Computed values

With DFT (r2SCAN), we obtain for Ba8RhAu2In (P2/m) a mean net atomic charge of Ba from Bader analysis of 0.93 e, a mean net atomic charge of Rh from Bader analysis of -2.01 e, a mean net atomic charge of Au from Bader analysis of -1.68 e and a mean net atomic charge of In from Bader analysis of -2.05 e.
Calculations on Cs₂WO₄ (Pnma, no. 62) with DFT (r2SCAN) yield a mean net atomic charge of Cs from Bader analysis of 0.89 e, a mean net atomic charge of W from Bader analysis of 2.85 e and a mean net atomic charge of O from Bader analysis of -1.16 e.
Calculations on LaAg₂Cl₅ (C2/c, no. 15) with r2SCAN+rVV10 yield a mean net atomic charge of Ag from Bader analysis of 0.62 e, a mean net atomic charge of La from Bader analysis of 2.12 e and a mean net atomic charge of Cl from Bader analysis of -0.67 e.
Calculations on Sr₄AuO₆ (R3̄c, no. 167) with DFT (r2SCAN) yield a mean net atomic charge of Sr from Bader analysis of 1.58 e, a mean net atomic charge of Au from Bader analysis of 1.19 e and a mean net atomic charge of O from Bader analysis of -1.25 e.
With DFT (r2SCAN), we obtain for Au₄ZnAl₂ (Pbam, no. 55) a mean net atomic charge of Au from Bader analysis of -1.11 e, a mean net atomic charge of Zn from Bader analysis of 0.63 e and a mean net atomic charge of Al from Bader analysis of 1.90 e.
With DFT (r2SCAN), we obtain for BeCdSi₂As₄ (I4̄, no. 82) a mean net atomic charge of Be from Bader analysis of 1.57 e, a mean net atomic charge of Cd from Bader analysis of 0.52 e, a mean net atomic charge of Si from Bader analysis of 1.30 e and a mean net atomic charge of As from Bader analysis of -1.17 e.
With DFT (r2SCAN), we obtain for Na₄MgH₆ (Cc, no. 9) a mean net atomic charge of Na from Bader analysis of 0.84 e, a mean net atomic charge of Mg from Bader analysis of 1.64 e and a mean net atomic charge of H from Bader analysis of -0.83 e.
With r2SCAN+rVV10, we obtain for C₇H₁₄Cl₂N₄O₂Zn (P1̄, no. 2) a mean net atomic charge of Zn from Bader analysis of 1.21 e, a mean net atomic charge of C from Bader analysis of 0.69 e, a mean net atomic charge of O from Bader analysis of -0.98 e, a mean net atomic charge of N from Bader analysis of -1.18 e, a mean net atomic charge of H from Bader analysis of 0.15 e and a mean net atomic charge of Cl from Bader analysis of -0.69 e.
With DFT (r2SCAN), we obtain for Ag₂TiF₆ (P4₂/mnm, no. 136) a mean net atomic charge of Ag from Bader analysis of 0.85 e, a mean net atomic charge of Ti from Bader analysis of 2.53 e and a mean net atomic charge of F from Bader analysis of -0.70 e.
Calculations on Na₂VBr₄ (Cmmm, no. 65) with r2SCAN+U+rVV10 yield a mean net atomic charge of Na from Bader analysis of 0.87 e, a mean net atomic charge of V from Bader analysis of 1.35 e and a mean net atomic charge of Br from Bader analysis of -0.77 e.
Calculations on SrLa₂GaN (P4/mmm, no. 123) with r2SCAN+rVV10 yield a mean net atomic charge of Sr from Bader analysis of 1.27 e, a mean net atomic charge of La from Bader analysis of 1.33 e, a mean net atomic charge of Ga from Bader analysis of -2.05 e and a mean net atomic charge of N from Bader analysis of -1.87 e.
With DFT (r2SCAN), we obtain for LiSrYS₃ (C2/m, no. 12) a mean net atomic charge of Li from Bader analysis of 0.90 e, a mean net atomic charge of Sr from Bader analysis of 1.54 e, a mean net atomic charge of Y from Bader analysis of 2.03 e and a mean net atomic charge of S from Bader analysis of -1.49 e.
With DFT (r2SCAN), we obtain for double perovskite Sr₂InIrO₆ a mean net atomic charge of Sr from Bader analysis of 1.63 e, a mean net atomic charge of In from Bader analysis of 1.99 e, a mean net atomic charge of Ir from Bader analysis of 2.05 e and a mean net atomic charge of O from Bader analysis of -1.22 e.
With DFT (r2SCAN), we obtain for La₄AgC (C2/c, no. 15) a mean net atomic charge of La from Bader analysis of 0.89 e, a mean net atomic charge of Ag from Bader analysis of -1.58 e and a mean net atomic charge of C from Bader analysis of -1.97 e.
Calculations on Sr₃In₂O₆ (I4/mmm, no. 139) with DFT (r2SCAN) yield a mean net atomic charge of Sr from Bader analysis of 1.60 e, a mean net atomic charge of In from Bader analysis of 1.84 e and a mean net atomic charge of O from Bader analysis of -1.42 e.
Calculations on Sb₃Te₂S (P3̄m1, no. 164) with r2SCAN+rVV10 yield a mean net atomic charge of Sb from Bader analysis of 0.55 e, a mean net atomic charge of Te from Bader analysis of -0.37 e and a mean net atomic charge of S from Bader analysis of -0.90 e.
With DFT (r2SCAN), we obtain for Ti₃FePd₂Al₃ (P6̄2m, no. 189) a mean net atomic charge of Ti from Bader analysis of 1.17 e, a mean net atomic charge of Fe from Bader analysis of -1.97 e, a mean net atomic charge of Pd from Bader analysis of -1.98 e and a mean net atomic charge of Al from Bader analysis of 0.81 e.
Calculations on AgNbF₆ (P3̄1c, no. 163) with DFT (r2SCAN) yield a mean net atomic charge of Ag from Bader analysis of 0.88 e, a mean net atomic charge of Nb from Bader analysis of 3.15 e and a mean net atomic charge of F from Bader analysis of -0.67 e.
With DFT (r2SCAN), we obtain for La₂Rh₃As (R3̄m, no. 166) a mean net atomic charge of La from Bader analysis of 1.32 e, a mean net atomic charge of Rh from Bader analysis of -0.71 e and a mean net atomic charge of As from Bader analysis of -0.51 e.
Calculations on Cs2CrSe3 (Cmcm) with r2SCAN+rVV10 yield a mean net atomic charge of Cs from Bader analysis of 0.78 e, a mean net atomic charge of Cr from Bader analysis of 1.23 e and a mean net atomic charge of Se from Bader analysis of -0.93 e.
With DFT (r2SCAN), we obtain for Sc₂Pt₄AlSn (Amm2, no. 38) a mean net atomic charge of Sc from Bader analysis of 1.70 e, a mean net atomic charge of Pt from Bader analysis of -1.48 e, a mean net atomic charge of Al from Bader analysis of 1.91 e and a mean net atomic charge of Sn from Bader analysis of 0.59 e.
With DFT (r2SCAN), we obtain for PtRhO₄ (P2/m, no. 10) a mean net atomic charge of Pt from Bader analysis of 1.77 e, a mean net atomic charge of Rh from Bader analysis of 1.67 e and a mean net atomic charge of O from Bader analysis of -0.86 e.
With DFT (r2SCAN), we obtain for La₄PdN (C2/c, no. 15) a mean net atomic charge of La from Bader analysis of 0.92 e, a mean net atomic charge of Pd from Bader analysis of -1.88 e and a mean net atomic charge of N from Bader analysis of -1.80 e.
With r2SCAN+rVV10, we obtain for PdTe2 (Pnma) a mean net atomic charge of Pd from Bader analysis of -0.17 e and a mean net atomic charge of Te from Bader analysis of 0.09 e.
With r2SCAN+rVV10, we obtain for Cs₃Sr₂Cl₇ (I4/mmm, no. 139) a mean net atomic charge of Cs from Bader analysis of 0.89 e, a mean net atomic charge of Sr from Bader analysis of 1.60 e and a mean net atomic charge of Cl from Bader analysis of -0.84 e.
Calculations on NbWMo (P3m1, no. 156) with DFT (r2SCAN) yield a mean net atomic charge of Nb from Bader analysis of 0.61 e, a mean net atomic charge of W from Bader analysis of -0.46 e and a mean net atomic charge of Mo from Bader analysis of -0.15 e.
Calculations on Na3SiS3 (P21/c) with DFT (r2SCAN) yield a mean net atomic charge of Na from Bader analysis of 0.86 e, a mean net atomic charge of Si from Bader analysis of 2.00 e and a mean net atomic charge of S from Bader analysis of -1.53 e.
With DFT (r2SCAN), we obtain for Nd₂Rh₃Ge₅ (Ibam, no. 72) a mean net atomic charge of Nd from Bader analysis of 1.59 e, a mean net atomic charge of Rh from Bader analysis of -0.82 e and a mean net atomic charge of Ge from Bader analysis of -0.14 e.
Calculations on Pd₆AuZn₅ (Immm, no. 71) with DFT (r2SCAN) yield a mean net atomic charge of Pd from Bader analysis of -0.36 e, a mean net atomic charge of Au from Bader analysis of -0.37 e and a mean net atomic charge of Zn from Bader analysis of 0.51 e.
With DFT (r2SCAN), we obtain for Sc₂ZnSi₂ (P4/mbm, no. 127) a mean net atomic charge of Sc from Bader analysis of 1.48 e, a mean net atomic charge of Zn from Bader analysis of -0.37 e and a mean net atomic charge of Si from Bader analysis of -1.30 e.
Calculations on FeAl (Cmmm, no. 65) with DFT (r2SCAN) yield a mean net atomic charge of Fe from Bader analysis of -1.11 e and a mean net atomic charge of Al from Bader analysis of 1.11 e.
With DFT (r2SCAN), we obtain for Mg2SbN (R-3m) a mean net atomic charge of Mg from Bader analysis of 1.67 e, a mean net atomic charge of Sb from Bader analysis of -0.85 e and a mean net atomic charge of N from Bader analysis of -2.49 e.